Computed values

Calculations on RuAl (110) surface, bare before adsorption, with 4.0 × 10¹⁴ F atoms/cm² adsorbed (1.00 nm² cell) with r2SCAN+rVV10 (remark: a rebuilt layer, which a real surface needn't reach; r2SCAN+rVV10's magnetism here may be an artefact; this method missed its lab check on level shifts) yield a work function of 5.16 eV and a change in work function from the unmodified surface of 0.33 eV.
Calculations on N on O's site in amorphous In-Ga-Zn oxide (In:Ga:Zn = 5:1:3) (charge 0, with N bonded to Ga at 1.85 Å, Zn at 1.88 Å, In at 2.14 Å) with DFT-r2SCAN (remark: a learned potential made the glass) yield a Bader charge of that N of -1.17 e.
With DFT-r2SCAN, we obtain for C substituting for Si at the coincidence interface of tetragonal MoSi2(110) with Si-terminated 3C-SiC(111) (one solute atom per 0.71 nm², matched at 4:9 surface cells, rotated by 0.1°, SiC strained by -2% and -2.3%) (remark: this method missed its lab check; an idealized interface, with no sites tried inside the SiC; a lower, rearranged form isn't counted; may not be fully relaxed; includes a transfer of charge that parted faces wouldn't have) a Rice-Wang change in the work of separation per solute atom (negative if embrittling) (solute on the SiC fracture surface) of 0.22 eV and a change in the work of separation per area (solute on the SiC fracture surface) of 0.05 J/m².
Calculations on the dissociation step *CNH → *NH + *C on the (0001) facet of Co with harmonic transition-state theory on rev-vdW-DF2 (remark: this method missed its lab check on barriers) yield a log10 of the forward rate constant in s⁻¹ (200 °C) of -0.8, a log10 of the forward rate constant in s⁻¹ (300 °C) of 1.3, a log10 of the forward rate constant in s⁻¹ (400 °C) of 2.9 and a log10 of the backward rate constant in s⁻¹ (300 °C, per site at unit coverages) of 0.5.
Calculations on an N atom (bonded to 2 N) of intact adsorbed benzotriazole on dehydrated amorphous SiO2 with strained, exposed Si sites and 1.4 free OH/nm² (coverage 0.69 per nm²) with HSE06 ΔSCF on r2SCAN+rVV10 geometries (remark: not checked against measurements; one small patch, and a learned potential made the glass; the surface is metastable, as it has a lower form; less sure, as electrons probably drifted into a level that the hole pulls down) yield a core-level N 1s binding-energy shift (relative to N bonded to 2 N in gaseous benzotriazole) of 1.76 eV.
Calculations on a metal-ferroelectric-metal stack of (001)-oriented Pca2_1 HfO2 and Si-terminated WSi2(001) at zero bias (8 cation planes thick, tetragonal WSi2 strained to fit the film, abrupt single-domain model, polarization counted from cubic fluorite) with TASK on r2SCAN+rVV10 geometries (remark: not checked against measurements) yield an out-of-plane electric field in the film (negative if it opposes the polarization) of 4.4 MV/cm.
With r2SCAN + defect scattering theory, we obtain for interstitial B in Mo3Si (Pm-3n) (remark: not checked against measurements) a residual resistivity in the dilute limit of 14.3 μΩ cm per at.%.
Calculations on ZrO2 with the monoclinic P21/c structure, Pb acceptors on 3.12% of the cation sublattice, O-site vacancies (1.56%) providing charge compensation (stress-free, one quasi-random Zr31PbO63 cell) with DFT-HSE06 (remark: not checked against measurements) yield a calculated band gap (counting any defect levels) of 4.03 eV.
With DFT-r2SCAN, we obtain for an O atom (bonded to 2 Ga and 2 Zn; 3.97 Å from the defect) at an O vacancy (charge +2; the missing O was bonded to 2 In and 2 Zn; nearest metals In at 2.0 Å, Zn at 2.2 Å, Zn at 2.3 Å, Ga at 3.4 Å and Ga at 3.8 Å) in a-InGaZnO4 at a low density of 5.24 g/cm³ (remark: such values missed their lab check; a learned potential made the glass; includes a lasting rearrangement of the glass; the sign means little, as η is near 1) a quadrupole coupling C_Q of ¹⁷O of -2.71 MHz and a field-gradient asymmetry η of 0.97.
With r2SCAN+rVV10//rev-vdW-DF2, we obtain for the elementary step SiCH3(ads) + H(ads) → CH4(ads) + Si(ads) on Ni(111) (remark: not checked against measurements) a reaction energy (each species adsorbed separately) of 0.85 eV.
Calculations on Cr(CO)6/(2×2)-O/Ir(111) with a quarter monolayer of fcc-site O (coverage 0.98 per nm², intact) with r2SCAN+rVV10 (remark: not checked against measurements; at best metastable, as a reacted form is lower in r2SCAN+rVV10) yield an adsorption energy (negative if bound) of -0.78 eV.
Calculations on HCN* → CH* + N* on the Si-terminated CoSi2(111) surface with rev-vdW-DF2 (remark: not checked against measurements; the surface itself rearranges) yield a reaction energy (each species adsorbed separately) of 1.28 eV.
Calculations on an In atom (bonded to 6 O; to 5 O without the defect; 2.95 Å from the defect) at interstitial H (charge +1; as a hydroxyl; nearest metals Zn at 2.4 Å, In at 2.5 Å, Ga at 2.6 Å, Ga at 2.9 Å and In at 2.9 Å) in amorphous In-Ga-Zn oxide (In:Ga:Zn = 3:1:2) with HSE06 on r2SCAN geometries (remark: such values missed their lab check, which had only other elements; a learned potential made the glass; includes a lasting rearrangement of the glass) yield a quadrupole coupling C_Q of ¹¹⁵In of -363 MHz.
Calculations on the etch step *AlBr2 + *Br → AlBr3(g) (the Al is an adatom, and takes Br from the terrace) on Al(111) with a terrace Br density of 0.9 per nm² (1.10 nm² cell) with transition-state theory on r2SCAN+rVV10 (remark: not checked against measurements; the products lie above the transition state) yield a log10 of the rate constant of crossing the barrier in s⁻¹ (from the start of the path, 25 °C) of 11.4, a log10 of the rate constant of crossing the barrier in s⁻¹ (from the start of the path, 250 °C) of 11.9 and a log10 of the rate constant of crossing the barrier in s⁻¹ (from the start of the path, 600 °C) of 12.2.
With ωB97M-V//r2SCAN+rVV10, we obtain for the reaction O-H* + HfCl4 → O-HfCl3* + HCl on amorphous Al2O3 with 7.2 OH/nm² (1.11 nm² cell) (remark: r2SCAN+rVV10 missed its lab check on barriers; one patch of a glass that a learned potential made; other bonds change too; the saddle may be that of another motion; the slab has a lower form) a transition-state energy (relative to the separated reactants) of -1.92 eV.
With DFT-HSE06, we obtain for self-trapped holes (a peroxide at charge +2) in amorphous In-Ga-Zn oxide (In:Ga:Zn = 1:4:1) (on atoms within a few Å of an O site at the top of the valence band, originally bonded to Ga at 1.84 Å, Zn at 2.04 Å, Ga at 2.18 Å, In at 2.27 Å) (remark: a learned potential made the glass; not checked against measurements, and a related check on crystals missed; a single hole may be bound too weakly; one site in one model; includes a lasting rearrangement of the glass) an effective correlation energy U of -0.27 eV.
With r2SCAN+rVV10, we obtain for a free-standing (100) slab of polar orthorhombic (Pca21) Hf0.5Zr0.5O2 with 6 cation layers (polar axis c, Hf and Zr in alternate planes, with 2 × (O replaced by NH) on each face per 26 Å² cell) (remark: not checked against measurements) a mean cation Bader charge in cation layer 1 (counted from the polarization's positive face) of 2.51 e, a mean cation Bader charge in cation layer 2 (counted from the polarization's positive face) of 2.64 e, a mean cation Bader charge in cation layer 3 (counted from the polarization's positive face) of 2.67 e, a mean cation Bader charge in cation layer 4 (counted from the polarization's positive face) of 2.67 e, a mean cation Bader charge in cation layer 5 (counted from the polarization's positive face) of 2.64 e and a mean cation Bader charge in cation layer 6 (counted from the polarization's positive face) of 2.51 e.
With ωB97M-V//ωB97X-D3(BJ), we obtain for the gas-phase dissociative electron attachment e⁻ + SnMe2(SiH3) → SnMe(SiH3)⁻ + CH3 (remark: not checked against measurements) a thermochemical threshold energy at 0 K of 0.47 eV.
With PBEsol on r2SCAN geometries, we obtain for 1/2[1-11](110) slip in tetragonal WSi2 (I4/mmm, no. 139) (between atomic planes 2.34 Å apart, under 3% tensile strain along the plane's normal, counting the work against that constant stress) (remark: not checked against measurements) a unstable stacking fault energy (relaxed only along the normal) of 1986 mJ/m².
With optB88-vdW//rev-vdW-DF2, we obtain for the bimolecular surface step on Al/Ni-terminated NiAl(110) that takes Ni(tmeda)Cl2* + AlH(CH3)2* to Ni(tmeda)Cl* + AlH(CH3)2Cl* (tmeda: tetramethylethylenediamine) (remark: this method puts whole depositions too far uphill) a reaction energy (each species adsorbed separately) of -0.67 eV.
With r2SCAN+rVV10 with HSE06 band edges, we obtain for a hydrogen dopant on an antimony site in zinc blende AlSb (with the pure elements as reservoirs) (remark: not checked against measurements) a formation energy with Fermi level in mid gap of 3.34 eV and a most stable charge with Fermi level in mid gap of 0.00 e.
With RPBE//rev-vdW-DF2, we obtain for α-MoCl2 (remark: not checked against measurements) a harmonic enthalpy of formation at 298 K (from solid Mo and Cl2 gas at 1 bar) of -0.886 eV/atom.
With optB88-vdW on rev-vdW-DF2 geometries, we obtain for an ordered monolayer of the thiol C12H26S (R-SH → RS* + ½ H2, R = dodecyl) on bare Cu(111) substrate (3.64 molecules per nm², 1 per cell) (remark: not checked against measurements; noisy by about 0.05 eV) a work function of the uncoated surface of 5.08 eV.
With RPBE, we obtain for Mn substituting for Al at the Σ3 (111)[1-10] symmetric tilt grain boundary in IrAl with the CsCl structure (one solute atom per 0.62 nm²) (remark: not checked against measurements; the fracture surfaces are metastable) a Rice-Wang change in the work of separation per solute atom (negative if embrittling) (solute at its most stable site on either fracture surface) of 0.12 eV.
With rev-vdW-DF2, we obtain for CCHCHC on CN/Ru(0001) at a precoverage of 2.0 CN/nm² (1.02 nm² cell) a shortest bond from adsorbate C to surface Ru of 2.00 Å, a longest C-C bond length within the adsorbate of 1.47 Å and a C-H bond length within the adsorbate of 1.09 Å.
With DFT-HSE06, we obtain for one H substituting for O in amorphous In-Ga-Zn oxide (In:Ga:Zn = 1:1:2) (remark: a learned potential made the glass; not checked against measurements; the RPA puts such levels lower in energy; some of its traps are shallow in r2SCAN, and may ionise in a larger cell) a standard deviation over sites of the transition level (+1/-1) of 0.25 eV and a standard deviation over sites of the transition level (+1/-1, after any downhill hop at each charge) of 0.28 eV.
Calculations on a Si vacancy near the interface of HfO2/SiO2 on Si0.75Ge0.25(001) strained to Si (7.3 Å into the Si0.75Ge0.25 from interface 1, the upper (001) face of Si0.75Ge0.25 against SiO2, at a site bonded to 2 Ge + 2 Si) with DFT-r2SCAN (remark: one site in one model; shallow levels aren't counted; a charge may be bound only by the small cell) yield a stable charge across the gap of Si0.75Ge0.25 of -4 e.
With B2GP-PLYP-D3(BJ)//ωB97X-D3(BJ), we obtain for the gas-phase ion-pair formation e⁻ + InMeI2 → InI2⁻ + CH3⁺ + e⁻ (remark: not checked against measurements) a thermochemical threshold energy at 0 K of 8.93 eV.
With ωB97M-V/C-PCM//B3LYP-D4, we obtain for Si–O bond cleavage in SiH2(OSiH3)–OSiH3 (HSQ cluster model) by H2O in aqueous solution (3 further explicit waters, in pure water, associative path) (remark: this method missed its lab check; in ωB97M-V/SMD it lies below a neighboring minimum, so is no barrier from that side; the vibrations don't confirm a saddle) a Gibbs energy of the first transition state relative to the separated reactants (Si-O forms, 25 °C) of 46.2 kJ/mol.
With CCSD(T)//ωB97X-D3(BJ), we obtain for electron-impact cracking of GeHI gas to GeH⁺ + I + 2e⁻ (remark: not checked against measurements) a thermochemical threshold energy at 0 K of 10.50 eV.
With r2SCAN+rVV10, we obtain for monoclinic (P21/c) ZrO2 with N on 3.12% of the anion sites and F on 3.12% of the anion sites (stress-free, Zr32O60N2F2 cell) (remark: not checked against measurements) a mean optical permittivity of 4.92.
With LAK on r2SCAN geometries, we obtain for a Zn atom (bonded to 4 O; 3.75 Å from the defect) at interstitial H (charge -1; as H on metal; nearest metals Ga at 1.7 Å, Zn at 1.7 Å, In at 3.0 Å, Ga at 3.0 Å and In at 3.2 Å) in amorphous In-Ga-Zn-O (In:Ga:Zn = 2:2:1) (remark: such values missed their lab check; a learned potential made the glass; usually not the lowest form at this charge; includes a lasting rearrangement of the glass) a quadrupole coupling C_Q of ⁶⁷Zn of 16.0 MHz.